DFT-HSE06 run on MnOs₂O₆ in C2/m finished: theoretical band gap = 0.00 eV
r2SCAN+U run on SrMo₂O₄ in I4₁/amd finished: theoretical band gap = 2.69 eV